First-principles data

| Crystal | Case | Method | Remark | Site-projected s spin magnetisation (PAW sphere) [electrons] | Atomic p spin population (PAW sphere) [electrons] |
|---|---|---|---|---|---|
| InGaZnO4 in the amorphous state | O atom (neighbours Zn at 1.96 Å (which has 5 O), In at 2.12 Å (4 O), In at 2.16 Å (5 O), In at 2.36 Å (7 O); 3.14 Å from the defect) at an O vacancy holding one H (charge 0; as H on metal; the missing O was bonded to 2 In and 1 Zn; nearest metals In at 2.0 Å, In at 2.0 Å, Zn at 2.2 Å, Ga at 2.9 Å and Ga at 3.0 Å) | r²SCAN | a learned potential made the glass; it may ionize in a larger cell; this form is never the stable one in HSE06 | 0.008 | 0.060 |